Formula & Symmetry & System & Theory & Remark & Result \\
\hline
HfSnTe2Se2 & - & freestanding sheet & PBEsol & doubtful & work function 5.35 eV \\
Cd3ZnS3Se & Pm, no. 6 & - & PET-MAD-S 1.6 (machine-learned potential) & without LO-TO splitting & top optical phonon 304 cm-1 \\